DFT results

Na₁₁Te₄F₃ in No. 107 was studied in r2SCAN, of the electrons alone, at long wavelengths, where its refractive index equals 1.954 and its birefringence equals 0.041. Within r2SCAN, of the electrons alone, at long wavelengths, beryllium molybdate in No. 82 is found to have a refractive index of 1.587 and a birefringence of 0.001. Within r2SCAN, of the electrons alone, at long wavelengths, YSbSiO₆ in No. 149 is found to have a refractive index of 1.880 and a birefringence of 0.079. Li₂BiInS₄ in No. 10 was studied in r2SCAN, of the electrons alone, at long wavelengths, where its refractive index equals 2.724 and its birefringence equals 0.419. Ba2LaNbO6 in C2/m was studied in r2SCAN, of the electrons alone, at long wavelengths, where its refractive index equals 2.119 and its birefringence equals 0.018. Within r2SCAN, of the electrons alone, at long wavelengths, Be₂VO₃F₃ in No. 24 is found to have a refractive index of 1.540 and a birefringence of 0.079. Within r2SCAN, of the electrons alone, at long wavelengths, Cs₂ZrSeCl₄ in No. 71 is found to have a refractive index of 1.691 and a birefringence of 0.163. Within r2SCAN, of the electrons alone, at long wavelengths, caustic soda in No. 8 is found to have a refractive index of 1.503 and a birefringence of 0.022. In the lab, NaOH (orthorhombic, Cmcm) shows a refractive index of 1.472 (at 589 nm, greatest principal value).